* Te at the Cu(111)/β-Si₃N₄(0001) coincidence interface, areal solute density 1/0.50 nm⁻², commensurate 9:1 surface cells, θ = 0°, ε(Si₃N₄) = -0.3%, -0.3%: r²SCAN (remark: not checked against measurements; an idealized interface, with no sites tried inside the Si3N4; the conductor would break within itself first; the fracture surfaces are metastable; holds only for this coverage, as the guest rebuilds the face; includes a transfer of charge that parted faces wouldn't have) free-surface segregation energy from a substitutional site in bulk Cu (negative if bound) (solute on the Si3N4 fracture surface) -2.06 eV
* W at the fcc Cu Σ13 (431)[1̄11] symmetric tilt boundary, solute concentration at the boundary of 1 atom/0.98 nm²: r²SCAN (remark: not checked against measurements) free-surface segregation energy from a substitutional site in bulk Cu (negative if bound) (solute left where the cleavage finds it) 0.52 eV